Simulation summary

Al(CH3CH(CH2)CH3) adsorbed on Al-terminated θ-CuAl2(001); r²SCAN+rVV10//rev-vdW-DF2 (remark: the same calculation in rev-vdW-DF2 missed its lab check); E_form (ref. Al(s), CH4(g), H2(g)) 2.49 eV
CH2N adsorbed on Si-terminated IrSi(011) (axes b < a < c); RPBE//rev-vdW-DF2 (remark: the same calculation in rev-vdW-DF2 missed its lab check); ΔE_f (vs. CH4(g), NH3(g), H2(g)) 2.00 eV
Al/Co-terminated CoAl(110) with adsorbed Co(CO); rev-vdW-DF2 (remark: this method missed its lab check); formation energy relative to Co(s), CH4(g), H2O(g) and H2(g) 1.94 eV
an interstitial O2 molecule in amorphous Ga-Zn oxide (Ga:Zn = 1:5), at a site beside a void where it rests at charge 0 as a triplet O2 molecule, with O bonded to Zn at 2.44 Å, and O bonded to Zn at 2.40 Å, Fermi level at the conduction band minimum, against O2 gas; hybrid DFT (HSE06) (remark: a learned potential made the glass; not checked against measurements, and a related check on crystals missed; without dispersion; one site in one model); charged-state formation energy (q = 0) 1.30 eV; charged-state formation energy (q = -1) 0.25 eV; charged-state formation energy (q = -2) -0.69 eV
O vacancy in the vicinity of the a-InGaZnO4/a-SiO2 interface (model no. 2), 3.0 Å into the amorphous SiO2 from interface 2, at a site bonded to 2 Si, Fermi level at the VBM of amorphous InGaZnO4, against O2 molecules; DFT (r2SCAN) (remark: one site in one model; not checked against measurements); ΔH_f (q = +2) 1.54 eV; ΔH_f (q = +1) 4.21 eV
CH3CH2CHC(ads) on W(110); rev-vdW-DF2 (remark: this method missed its lab check); formation energy referenced to gas-phase CH4 and H2 2.05 eV
Mo(cyclo[CCHCHCHCH])Cp adsorbed on Mo(321); r²SCAN+rVV10//rev-vdW-DF2 (remark: the same calculation in rev-vdW-DF2 missed its lab check); E_form (ref. Mo(s), CH4(g), H2(g)) 8.60 eV
(CH3)3CNH adsorbed on Mo/N-terminated β-Mo2N(001); r²SCAN+rVV10//rev-vdW-DF2 (remark: the same calculation in rev-vdW-DF2 missed its lab check); ΔE_f (vs. CH4(g), NH3(g), H2(g)) 1.40 eV
molecular O2 interstitial defect in amorphous InGaO (In/Ga = 3/1), at a site beside a void where it rests at charge 0 as a triplet O2 molecule, with O bonded to no metal, and O bonded to no metal, Fermi level at the conduction band minimum, against O2 gas; DD-PBE0 (remark: a learned potential made the glass; not checked against measurements, and a related check on crystals missed; without dispersion; one site in one model); charged-state formation energy (q = 0) 1.40 eV; charged-state formation energy (q = -1) 0.69 eV; charged-state formation energy (q = -2) 0.08 eV
atomic H adsorbed on Al-terminated RuAl(100) precovered with 7.4 CH3 per nm², 1.07 nm² cell; RPBE//rev-vdW-DF2 (remark: the same calculation in rev-vdW-DF2 missed its lab check on clean surfaces); formation energy E_f with respect to gaseous H2 -0.21 eV; ΔΔE_ads vs. clean surface (positive = weaker binding) -0.04 eV
low-density amorphous InGaZnO4 (5.53 g/cm³) with one O atom replaced by F, at an O site originally bonded to In at 2.13 Å, In at 2.16 Å, In at 2.22 Å, In at 2.34 Å, Fermi level at the conduction band minimum, against ½F2 and ½O2; HISS (remark: a learned potential made the glass; not checked against measurements; one site in one model); charged-state formation energy (q = +1) -0.36 eV
one added water molecule (whole or as two hydroxyls) in amorphous In-Ga-Zn oxide (In:Ga:Zn = 3:1:2), at a site beside a void where it rests at charge 0 as two hydroxyls, with O bonded to Zn at 2.05 Å, In at 2.23 Å, In at 2.36 Å, and O bonded to In at 2.07 Å, In at 2.15 Å, Fermi level at the conduction band minimum, against water vapour; HSE06 (relaxed in HSE06) (remark: a learned potential made the glass; not checked against measurements, and a related check on crystals missed; without dispersion; one site in one model); charged-state formation energy (q = 0) -0.58 eV